DFT results

compound & space group & system & functional & remark & result \\
\hline
Bi3AlS6 & P21/m & temperature: 300 & r2SCAN+rVV10 & - & lattice thermal conductivity along the most conductive direction at 300 K (BTE, r2SCAN) 2.11 W m-1 K-1; mean κ$_{lat}$ at 300 K with no phonon–isotope scattering (r2SCAN phonon BTE) 1.33 W m-1 K-1; four-phonon contribution to the total scattering rate of heat-carrying phonons at 300 K (BTE, r2SCAN) 14.4 %; r2SCAN BTE mean free path Λ$_{50}$ at 50% thermal conductivity accumulation at 300 K 25.1 nm; lattice thermal conductivity along the a axis at 300 K from the Boltzmann transport equation with r2SCAN 0.96 W m-1 K-1; b-axis lattice thermal conductivity at 300 K from the Boltzmann transport equation with r2SCAN 2.11 W m-1 K-1 \\
rhombohedral TbBiO$_{3}$ & R3c & - & r2SCAN & - & lattice thermal conductivity along the most conductive direction at 300 K (BTE, r2SCAN) 3.50 W m-1 K-1 \\
kyanite (Al$_{2}$SiO$_{5}$) & - & - & r2SCAN & - & lattice thermal conductivity along the most conductive direction at 300 K (BTE, r2SCAN) 26.70 W m-1 K-1; increase in κ$_{L}$ from natural abundance to isotopically pure at 300 K in r2SCAN 0.16 % \\
TbMoO4F & P21/c & - & r2SCAN & - & lattice thermal conductivity along the most conductive direction at 300 K (BTE, r2SCAN) 2.88 W m-1 K-1 \\
Ga2SiTe & P-4m2 & temperature: 300 & r2SCAN & - & lattice thermal conductivity along the most conductive direction at 300 K (BTE, r2SCAN) 18.75 W m-1 K-1; mean κ$_{lat}$ at 300 K with no phonon–isotope scattering (r2SCAN phonon BTE) 17.43 W m-1 K-1; four-phonon contribution to the total scattering rate of heat-carrying phonons at 300 K (BTE, r2SCAN) 10.5 %; r2SCAN BTE mean free path Λ$_{50}$ at 50% thermal conductivity accumulation at 300 K 92.1 nm; lattice thermal conductivity along the a axis at 300 K from the Boltzmann transport equation with r2SCAN 18.75 W m-1 K-1; b-axis lattice thermal conductivity at 300 K from the Boltzmann transport equation with r2SCAN 18.75 W m-1 K-1 \\
orthorhombic LaInO3 & Pnma & - & r2SCAN & - & lattice thermal conductivity along the most conductive direction at 300 K (BTE, r2SCAN) 3.94 W m-1 K-1 \\
tetragonal BaMg$_{2}$Ga$_{2}$N$_{4}$ & P4/m & temperature: 300, grain: 20 & r2SCAN & - & lattice thermal conductivity along the most conductive direction at 300 K (BTE, r2SCAN) 12.32 W m-1 K-1; mean κ$_{lat}$ at 300 K with no phonon–isotope scattering (r2SCAN phonon BTE) 7.97 W m-1 K-1; four-phonon contribution to the total scattering rate of heat-carrying phonons at 300 K (BTE, r2SCAN) 5.1 %; r2SCAN BTE mean free path Λ$_{50}$ at 50% thermal conductivity accumulation at 300 K 55.6 nm; lattice thermal conductivity along the a axis at 300 K from the Boltzmann transport equation with r2SCAN 5.57 W m-1 K-1; b-axis lattice thermal conductivity at 300 K from the Boltzmann transport equation with r2SCAN 5.57 W m-1 K-1 \\
orthorhombic GaAl$_{2}$P$_{3}$ & Imm2 & temperature: 300, grain: 20 & r2SCAN & - & lattice thermal conductivity along the most conductive direction at 300 K (BTE, r2SCAN) 53.08 W m-1 K-1; mean κ$_{lat}$ at 300 K with no phonon–isotope scattering (r2SCAN phonon BTE) 46.47 W m-1 K-1; four-phonon contribution to the total scattering rate of heat-carrying phonons at 300 K (BTE, r2SCAN) 5.3 %; r2SCAN BTE mean free path Λ$_{50}$ at 50% thermal conductivity accumulation at 300 K 312.4 nm; lattice thermal conductivity along the a axis at 300 K from the Boltzmann transport equation with r2SCAN 53.08 W m-1 K-1; b-axis lattice thermal conductivity at 300 K from the Boltzmann transport equation with r2SCAN 41.63 W m-1 K-1 \\
ScTe2 & P-3m1 & temperature: 300 & r2SCAN+rVV10 & without scattering by electrons; metallic, and in good metals electrons carry most of the heat; the lattice part leaves out scattering by electrons, so may be too high & lattice thermal conductivity along the most conductive direction at 300 K (BTE, r2SCAN) 6.67 W m-1 K-1; mean κ$_{lat}$ at 300 K with no phonon–isotope scattering (r2SCAN phonon BTE) 5.03 W m-1 K-1; lattice thermal conductivity along the a axis at 300 K from the Boltzmann transport equation with r2SCAN 6.67 W m-1 K-1; b-axis lattice thermal conductivity at 300 K from the Boltzmann transport equation with r2SCAN 6.67 W m-1 K-1; r2SCAN BTE lattice thermal conductivity along c at 300 K 1.46 W m-1 K-1 \\
triclinic cadmium diphosphate (Cd$_{2}$P$_{2}$O$_{7}$) & P$\bar{1}$ & - & r2SCAN & - & lattice thermal conductivity along the most conductive direction at 300 K (BTE, r2SCAN) 2.22 W m-1 K-1 \\
δ′-strontium metasilicate & - & - & r2SCAN & - & lattice thermal conductivity along the most conductive direction at 300 K (BTE, r2SCAN) 2.47 W m-1 K-1 \\
LuInO3 & P63cm & - & r2SCAN & - & lattice thermal conductivity along the most conductive direction at 300 K (BTE, r2SCAN) 10.70 W m-1 K-1 \\
rhombohedral Zn$_{3}$BeS$_{4}$ & R3m & - & r2SCAN & - & lattice thermal conductivity along the most conductive direction at 300 K (BTE, r2SCAN) 19.20 W m-1 K-1 \\
hexagonal lanthanum sesquioxide & - & - & r2SCAN & - & lattice thermal conductivity along the most conductive direction at 300 K (BTE, r2SCAN) 4.07 W m-1 K-1 \\
monoclinic ordered Bi$_{2}$Te$_{1.5}$S$_{1.5}$ & Cm & temperature: 300 & r2SCAN+rVV10 & - & lattice thermal conductivity along the most conductive direction at 300 K (BTE, r2SCAN) 2.11 W m-1 K-1; mean κ$_{lat}$ at 300 K with no phonon–isotope scattering (r2SCAN phonon BTE) 1.45 W m-1 K-1; four-phonon contribution to the total scattering rate of heat-carrying phonons at 300 K (BTE, r2SCAN) 9.0 %; r2SCAN BTE mean free path Λ$_{50}$ at 50% thermal conductivity accumulation at 300 K 44.9 nm; lattice thermal conductivity along the a axis at 300 K from the Boltzmann transport equation with r2SCAN 0.43 W m-1 K-1; b-axis lattice thermal conductivity at 300 K from the Boltzmann transport equation with r2SCAN 2.11 W m-1 K-1 \\
tetragonal ordered Cd$_{0.8}$Zn$_{0.2}$Se & I$\bar{4}$ & temperature: 300 & r2SCAN+rVV10 & - & lattice thermal conductivity along the most conductive direction at 300 K (BTE, r2SCAN) 4.93 W m-1 K-1; mean κ$_{lat}$ at 300 K with no phonon–isotope scattering (r2SCAN phonon BTE) 4.70 W m-1 K-1; four-phonon contribution to the total scattering rate of heat-carrying phonons at 300 K (BTE, r2SCAN) 24.2 %; r2SCAN BTE mean free path Λ$_{50}$ at 50% thermal conductivity accumulation at 300 K 148.2 nm; lattice thermal conductivity along the a axis at 300 K from the Boltzmann transport equation with r2SCAN 4.93 W m-1 K-1; b-axis lattice thermal conductivity at 300 K from the Boltzmann transport equation with r2SCAN 4.93 W m-1 K-1 \\
MgTe2O5 & Pbcn & - & r2SCAN & - & lattice thermal conductivity along the most conductive direction at 300 K (BTE, r2SCAN) 2.96 W m-1 K-1 \\
MgCdZn2O4 & Pmn21 & temperature: 300 & r2SCAN & - & lattice thermal conductivity along the most conductive direction at 300 K (BTE, r2SCAN) 13.01 W m-1 K-1; mean κ$_{lat}$ at 300 K with no phonon–isotope scattering (r2SCAN phonon BTE) 11.79 W m-1 K-1; four-phonon contribution to the total scattering rate of heat-carrying phonons at 300 K (BTE, r2SCAN) 8.0 %; r2SCAN BTE mean free path Λ$_{50}$ at 50% thermal conductivity accumulation at 300 K 108.4 nm; lattice thermal conductivity along the a axis at 300 K from the Boltzmann transport equation with r2SCAN 11.81 W m-1 K-1; b-axis lattice thermal conductivity at 300 K from the Boltzmann transport equation with r2SCAN 9.09 W m-1 K-1 \\
tetragonal Li$_{2}$SrGeTe$_{4}$ & I$\bar{4}$2m & - & r2SCAN+rVV10 & - & lattice thermal conductivity along the most conductive direction at 300 K (BTE, r2SCAN) 1.38 W m-1 K-1 \\
CaSnO3 & R-3 & - & r2SCAN+rVV10 & - & lattice thermal conductivity along the most conductive direction at 300 K (BTE, r2SCAN) 14.62 W m-1 K-1 \\
trigonal barium zinc oxide (BaZnO$_{2}$) & P3$_{1}$21 & - & r2SCAN & - & lattice thermal conductivity along the most conductive direction at 300 K (BTE, r2SCAN) 3.17 W m-1 K-1 \\
tetragonal SrMgCl$_{4}$ & I4$_{1}$/a & - & r2SCAN+rVV10 & - & lattice thermal conductivity along the most conductive direction at 300 K (BTE, r2SCAN) 1.28 W m-1 K-1 \\
AgPN2 & I-42d & - & r2SCAN & - & lattice thermal conductivity along the most conductive direction at 300 K (BTE, r2SCAN) 15.03 W m-1 K-1 \\
triclinic As$_{2}$OS$_{2}$ & P$\bar{1}$ & - & r2SCAN+rVV10 & - & lattice thermal conductivity along the most conductive direction at 300 K (BTE, r2SCAN) 3.13 W m-1 K-1 \\
stannite copper magnesium tin sulfide & - & - & r2SCAN & - & lattice thermal conductivity along the most conductive direction at 300 K (BTE, r2SCAN) 5.94 W m-1 K-1 \\
tetragonal Ag$_{2}$ZnSiTe$_{4}$ & I$\bar{4}$ & - & r2SCAN & - & lattice thermal conductivity along the most conductive direction at 300 K (BTE, r2SCAN) 1.28 W m-1 K-1 \\
monoclinic Cd$_{2}$HfO$_{4}$ & C2/m & - & r2SCAN & - & lattice thermal conductivity along the most conductive direction at 300 K (BTE, r2SCAN) 7.63 W m-1 K-1 \\
tetragonal Hg$_{2}$CdZnS$_{4}$ & I$\bar{4}$ & temperature: 300 & r2SCAN+rVV10 & - & lattice thermal conductivity along the most conductive direction at 300 K (BTE, r2SCAN) 0.67 W m-1 K-1; mean κ$_{lat}$ at 300 K with no phonon–isotope scattering (r2SCAN phonon BTE) 0.66 W m-1 K-1; four-phonon contribution to the total scattering rate of heat-carrying phonons at 300 K (BTE, r2SCAN) 41.4 %; r2SCAN BTE mean free path Λ$_{50}$ at 50% thermal conductivity accumulation at 300 K 6.3 nm; lattice thermal conductivity along the a axis at 300 K from the Boltzmann transport equation with r2SCAN 0.64 W m-1 K-1; b-axis lattice thermal conductivity at 300 K from the Boltzmann transport equation with r2SCAN 0.64 W m-1 K-1 \\
rhombohedral cadmium carbodiimide (CdCN$_{2}$) & R$\bar{3}$m & - & r2SCAN & - & lattice thermal conductivity along the most conductive direction at 300 K (BTE, r2SCAN) 9.19 W m-1 K-1 \\
trigonal AlGeTe$_{3}$ & P$\bar{3}$1m & - & r2SCAN+D4 & - & lattice thermal conductivity along the most conductive direction at 300 K (BTE, r2SCAN) 5.19 W m-1 K-1 \\
Ba3In2O6 & I4/mmm & - & r2SCAN & - & lattice thermal conductivity along the most conductive direction at 300 K (BTE, r2SCAN) 2.61 W m-1 K-1; increase in κ$_{L}$ from natural abundance to isotopically pure at 300 K in r2SCAN 0.08 % \\
cubic Zn$_{3}$BeTe$_{4}$ & P$\bar{4}$3m & - & r2SCAN+rVV10 & - & lattice thermal conductivity along the most conductive direction at 300 K (BTE, r2SCAN) 16.46 W m-1 K-1 \\